Calculated properties

At the r²SCAN+rVV10 level, tin(II) bromide iodide (Pnma, #62) shows a total magnetic moment per atom of 0.00 Bohr magnetons per atom.
At the r²SCAN+rVV10 level, Ga4SiS4 (Pa-3) shows a total magnetic moment per atom of 0.00 Bohr magnetons per atom.
According to r²SCAN, K2CdSnS4 (C2) has a total magnetic moment per atom of 0.00 Bohr magnetons per atom.
At the r²SCAN+D4 level, LiGa(CN)4 (P-43m, #215) shows a total magnetic moment per atom of 0.00 Bohr magnetons per atom.